Q: What does PBE0-D3(BJ)//ωB97X-D3(BJ) give for RuCl2(OH) → RuCl2 + OH (gas phase) (remark: not checked against measurements; a ground state's spin is unsure)?
A: The energy required to break the bond at T = 0 K is 2.44 eV.

Q: What does ωB97X-D3(BJ) give for the gas-phase oxidative addition Pt(CH3)2(CO) + SiH4 → PtH(SiH3)(CH3)2(CO) (remark: the bond is only partly broken in the product)?
A: The q(Pt) (Hirshfeld, product) is 0.29 e.

Q: What does HSE06 give for O vacancy in amorphous In–Ga–Zn–O with a cation ratio In:Ga:Zn of 1:1:2 (sample mean, EF at the conduction-band edge, referenced to ½O2) (remark: a learned potential made the glass; not checked against measurements)?
A: The defect formation energy at the lowest-energy site, q = +2 is 2.40 eV and the defect formation energy at the lowest-energy site, q = 0 is 2.46 eV.

Q: What does binary-encounter-Bethe (BEB) theory on Hartree-Fock orbitals with an ωB97M-V threshold give for gaseous BeBr2 (name: beryllium dibromide) (remark: not checked against measurements)?
A: The total EI cross section (12 eV) is 0.247 Å², the total EI cross section (15 eV) is 1.83 Å², the total EI cross section (20 eV) is 4.50 Å², the total EI cross section (30 eV) is 7.47 Å², the total EI cross section (50 eV) is 9.42 Å² and the total EI cross section (70 eV) is 9.50 Å².

Task: estimate the optB88-vdW//rev-vdW-DF2 result for the decomposition of adsorbed Co(CH3N(CH3)CH2CHN(CH3)CH3) to an adsorbed Co atom and adsorbed CH3N(CH3)CH2CHN(CH3)CH3 on the Si-terminated (111) surface of CoSi2 (remark: this method puts whole depositions too far uphill).
Answer: ΔE of reaction with adsorbates at infinite separation 0.32 eV

Task: estimate the transition-state theory on ωB97M-V//r2SCAN+rVV10 result for the reaction Hf-O-H* + Hf(NMe2)4 → Hf-O-Hf(NMe2)3* + HNMe2 (next cycle's ligand exchange; following O-H* + HfCl4 → O-HfCl3* + HCl and then O-HfCl3* + H2O → O-HfCl2(OH)* + HCl and then O-HfCl2(OH)* + H2O → O-HfCl(OH)2* + HCl and then O-HfCl(OH)2* + H2O → O-Hf(OH)3* + HCl; the grafted Hf is bonded to one O and one OH of the surface) on α-cristobalite SiO2(101) with 4.9 Q3 silanols (single Si-OH) per nm² (slab model with a 1.63 nm² lateral cell) (remark: r2SCAN+rVV10 missed its lab check on barriers; a lower path may exist; other bonds change too; the products lie above the transition state).
Answer: log₁₀ of the first-order rate constant for reaction from the adsorbed state, in s⁻¹, at 100 °C 11.3, log₁₀ of the first-order rate constant for reaction from the adsorbed state, in s⁻¹, at 200 °C 11.7, log₁₀ of the first-order rate constant for reaction from the adsorbed state, in s⁻¹, at 300 °C 12.0 and log₁₀ of the first-order rate constant for reaction from the adsorbed state, in s⁻¹, at 400 °C 12.2

Task: estimate the r2SCAN+SOC + Boltzmann transport with a constant mean free path result for LaAl (Cmcm) (crystal structure from r²SCAN, lattice constants ordered c < b < a) (remark: the same calculation in r2SCAN missed its lab check; so anisotropic that a polycrystal's value can lie far from the mean).
Answer: low-field ordinary Hall constant at 295 K for a field applied along the a direction (positive if hole-like) -12.8 ×10⁻¹⁰ m³/C, ordinary Hall coefficient R0 at 295 K in a weak field parallel to b (negative for electron-like carriers) 14.8 ×10⁻¹⁰ m³/C, low-field ordinary Hall coefficient RH at 295 K for B ∥ c -15.5 ×10⁻¹⁰ m³/C and direction-averaged ordinary low-field Hall coefficient RH at 295 K (negative for electrons) -4.48 ×10⁻¹⁰ m³/C

Task: estimate the r2SCAN+rVV10 result for polar orthorhombic ZrO2 (space group Pca2_1) with 12.5% of the cations replaced by Lu and 12.5% by Ta (zero stress, single Zr24Lu4Ta4O64 SQS, homogeneous polarization switching via Pbcm, O ions crossing the cation planes) (remark: this method missed its lab check; real films switch at far lower fields).
Answer: forward-switching intrinsic Ec, from the steepest gradient of the energy–polarization path 14.7 MV/cm and backward intrinsic coercive field (maximum-slope estimate from the switching path) 15.2 MV/cm

Q: What does rev-vdW-DF2 give for Zn_Si defect 4.5 Å beneath the Mo/Si-terminated tetragonal MoSi2(110) surface?
A: The height h of Zn above the top atoms of the bare surface is -4.55 Å, the off-centre displacement of the zinc atom is 0.04 Å, the shortest Zn–Si distance is 2.58 Å, the shortest Zn–Mo distance is 2.67 Å, the net Bader charge of Zn is 0.06 e and the maximum relaxation distance of any host atom is 0.08 Å.

Q: What does LAK + Boltzmann transport with a constant mean free path give for Cu2TiAl (Fm-3m) (geometry optimized at the r²SCAN level) (remark: the same calculation in r2SCAN missed its lab check)?
A: The ordinary low-field Hall coefficient RH at 295 K (negative for electrons) is -1.93 ×10⁻¹⁰ m³/C.

Q: What does B2GP-PLYP-D3(BJ)//ωB97X-D3(BJ) give for the gas-phase dissociative ionization e⁻ + Si(NMe2)(OMe)2 → Si(NMe2)(OMe) + OCH3⁺ (rearranged) + 2 e⁻ (remark: not checked against measurements)?
A: The thermodynamic threshold energy at 0 K is 9.95 eV.

Task: estimate the r2SCAN+rVV10 on rescaled rev-vdW-DF2 geometries result for Sn substituting for one Ir atom at a depth of 0.6 Å in Si-terminated IrSi(011) (b < a < c setting, Sn relaxes off-site) (remark: the same calculation in rev-vdW-DF2 missed its lab check on pure metals; metastable, as the impurity lies lower away from the site).
Answer: energy to substitute tin for iridium, with solid α-tin and solid iridium as reservoirs 0.38 eV

Q: What does r2SCAN+rVV10 give for Mg-Si co-doped wurtzite AlN with 16.7% Mg and 16.7% Si on the cation sites ((0001) film, -3% biaxial strain, one Al32Mg8Si8N48 SQS) (remark: this method missed its lab check)?
A: The high-frequency relative permittivity ε∞ perpendicular to c is 4.17 and the ion-clamped dielectric constant parallel to c is 4.44.

Task: estimate the rev-vdW-DF2//r2SCAN+rVV10 result for the reaction HfCp(NMe2)3 → C11H22HfN3* + H* (by C-H scission; HfCp(NMe2)3 = (cyclopentadienyl)tris(dimethylamido)hafnium) at a full inhibitor layer of trimethoxy(propyl)silane (bound by Si(nPr)(OMe)3 → SiC5H13O2* + CH2O* + ½ H2; 2.0 per nm²) on bare W(110) surface (1.48 nm² of surface per supercell) (remark: not checked against measurements; a product has no bond to the surface, and might desorb; the inhibitors move aside, over an unknown barrier).
Answer: energy of the adsorbed products relative to the separated reactants 0.16 eV

Q: What does PBE0-D3(BJ)//ωB97X-D3(BJ) give for the gas-phase dissociation AsH(NMe2) → AsH + NMe2 (remark: not checked against measurements)?
A: The energy required to break the bond at T = 0 K is 2.32 eV.

Task: estimate the r2SCAN+rVV10 result for a freestanding (-101)-oriented monoclinic HfO2 (P21/c) thin film with a thickness of 8 cation layers (2x1 slab supercell without adsorbates) (remark: not checked against measurements; the k-mesh can miss a band edge).
Answer: VBM depth below the mean vacuum level of the two faces 6.89 eV, χ (mean of both faces) 2.36 eV and calculated E_gap (counting any surface states) 4.53 eV

Task: estimate the ωB97M-V//ωB97X-D3(BJ) result for the gas-phase dissociative electron attachment e⁻ + SnCl3(NMe2) → SnCl3 + NMe2⁻ (remark: not checked against measurements).
Answer: thermodynamic threshold energy at 0 K 2.01 eV

Task: estimate the r2SCAN result for polar orthorhombic (Pca21) HfO2 with In on 18.8% of the cation sites and compensating vacancies on 4.69% of the O sites (fully relaxed (zero stress), one Hf26In6O61 SQS realization, single ferroelectric domain, Voigt axes 1 ∥ long lattice vector and 3 ∥ P counted from fluorite) (remark: not checked against measurements; the polar phase is strongly distorted; functionals disagree widely).
Answer: e33 0.05 C m⁻²

Task: estimate the CCSD(T)//ωB97X-D3(BJ) result for the gas-phase conversion of Ir(CH2CHCH2)(CO)3 to Ir(NH2NH)(CO)3 via protonolysis by N2H4 with release of CH3CHCH2 (remark: the same calculation in ωB97M-V missed its lab check on transition metals' reaction enthalpies).
Answer: ΔrH(298 K) 27.5 kJ mol⁻¹

Q: What does ωB97M-V//ωB97X-D3(BJ) give for gaseous IrOCl3⁻ (doublet, anion of: trichlorooxoiridium) (remark: a ground state's spin is unsure)?
A: The electronic spin-state splitting E_quartet − E_doublet is 0.08 eV.

Task: estimate the r2SCAN + a wind-force scattering model result for the impurity-diffusion jump of one zinc atom into a neighboring aluminum vacancy in Al (Fm-3m) (jump distance 2.83 Å, fractional displacement (0, 0.5, 0.5)) (remark: this method missed its lab check).
Answer: wind effective valence times resistivity, K, with the current parallel to the atomic jump (negative sign for a wind force along the electron flow) -68 μΩ·cm

Q: What does HSE06 + transition-state theory with a kT/h prefactor give for a near-interface O vacancy in a-Al2O3/β-Ga2O3(-201) (0.7 Å into the amorphous Al2O3 from interface 2, total charge +1, reaction: H in the O vacancy → the vacancy + H on a nearby anion) (remark: one path at one site in one model; not checked against measurements)?
A: The log10 of the ZPE-corrected forward rate constant in s⁻¹ at 125 °C is -17.8 and the log10 of the ZPE-corrected forward rate constant in s⁻¹ at 400 °C is -5.0.

Task: estimate the r2SCAN+rVV10 result for vacancy-compensated Sr-doped HfO2 in the antipolar Pbca structure, 3.12% Sr on cation sites, 1.56% V_O on O sites (polar-phase (111) in-plane lattice, ε∥ = +1%, this phase in its lowest-energy epitaxial orientation, single quasirandom Hf31SrO63 supercell) (remark: not checked against measurements).
Answer: energy referenced to the polar Pca21 film -14.2 meV per formula unit

Task: estimate the a collision-limit estimate on ωB97M(2)//PBE0-D3(BJ) result for the gas-phase reaction SnCpMe3 → SnCpMe2 + Me (remark: not checked against measurements).
Answer: log10 of an upper bound on the high-pressure rate constant in s⁻¹ at 200 °C -13.9, log10 of an upper bound on the high-pressure rate constant in s⁻¹ at 300 °C -8.3 and log10 of an upper bound on the high-pressure rate constant in s⁻¹ at 400 °C -4.3

Q: What does harmonic transition-state theory on optB88-vdW//rev-vdW-DF2 give for the reaction Mo(CH2CHCH2)(Cp)* → Mo(CH2CHCH2)* + (Cp)* on Mo(321) (remark: the same calculation in rev-vdW-DF2 missed its lab check on barriers; the barrier may be too low, as DFT didn't follow the whole path; the barrier may be far too high, as the path may not begin at the reactant's lowest pose)?
A: The lg(k_fwd/s⁻¹) at 200 °C is 4.9, the lg(k_fwd/s⁻¹) at 300 °C is 6.5, the lg(k_fwd/s⁻¹) at 400 °C is 7.6 and the log10 of the site-normalized backward rate constant in s⁻¹ at unit coverages, 300 °C is 3.0.

Task: estimate the scalar-relativistic r2SCAN result for an isolated pair of neutral He and Cd atoms (lowest electronic state found).
Answer: highest occupied orbital eigenvalue εH at 2.2 Å -5.45 eV, highest occupied orbital eigenvalue εH at 2.4 Å -5.57 eV, highest occupied orbital eigenvalue εH at 2.6 Å -5.65 eV, highest occupied orbital eigenvalue εH at 2.8 Å -5.71 eV, highest occupied orbital eigenvalue εH at 3 Å -5.76 eV and highest occupied orbital eigenvalue εH at 3.25 Å -5.79 eV

Task: estimate the harmonic transition-state theory on RPBE//rev-vdW-DF2 result for splitting of chemisorbed AlH2F into adsorbed AlH2 and a fluorine adatom on Al-terminated Al3Ti(110).
Answer: lg(k_fwd/s⁻¹) at 200 °C 7.6, lg(k_fwd/s⁻¹) at 300 °C 8.5, lg(k_fwd/s⁻¹) at 400 °C 9.2, log10 of the site-normalized backward rate constant in s⁻¹ at unit coverages, 300 °C 11.6 and log10 of the probability of reaction per surface impingement from the gas at 300 °C 0.0

Q: What does LDA on r2SCAN+rVV10 geometries give for an isolated slab with 6 metal-atom layers built from bulk ferroelectric Pca21 Hf0.5Zr0.5O2 in the (001) orientation (c as the polar axis, Hf and Zr alternating plane by plane, 26 Å² slab cell carrying 1 added F⁻ on its positive face and the same number of added H⁺ on its negative face) (remark: not checked against measurements; sensitive to the arrangement of H)?
A: The electron potential energy in vacuum outside the positive polar surface minus that outside the negative one is 0.03 eV.

Task: estimate the detailed balance with unit sticking on RPBE//rev-vdW-DF2 result for MeCpH adsorbed on Ir(111) (MeCpH: 1-methylcyclopentadiene) (remark: the same calculation in rev-vdW-DF2 missed its lab check on binding energies).
Answer: common logarithm of the desorption rate coefficient k_des in s⁻¹ at 200 °C 11.3, common logarithm of the desorption rate coefficient k_des in s⁻¹ at 300 °C 12.7 and common logarithm of the desorption rate coefficient k_des in s⁻¹ at 400 °C 13.6

Q: What does r2SCAN-D4//ωB97X-D3(BJ) give for the gas-phase dissociative ionization e⁻ + WO → W⁺ + O + 2 e⁻ (remark: not checked against measurements; includes a large, rough spin-orbit shift; a ground state's spin is unsure)?
A: The thermodynamic threshold energy at 0 K is 14.85 eV.

Q: What does r2SCAN give for SiC (F-43m) (under (111)[11-2] shear, all other stress components relaxed)?
A: The energy increase ΔE relative to the unsheared crystal at 42% shear strain is 594.5 meV per atom, the energy increase ΔE relative to the unsheared crystal at 45.5% shear strain is 668.9 meV per atom, the energy increase ΔE relative to the unsheared crystal at 49% shear strain is 741.9 meV per atom and the energy increase ΔE relative to the unsheared crystal at 52.5% shear strain is 809.6 meV per atom.

Q: What does rev-vdW-DF2 give for Au on Mo's site in free-standing monolayer 2H-MoS2 (remark: a lower bound, as the guest's own compounds aren't counted; not checked against measurements)?
A: The ΔEf, neutral charge state, Mo-rich, Au supplied by fcc Au is 6.92 eV and the ΔEf, neutral charge state, S-rich, Au supplied by fcc Au is 4.24 eV.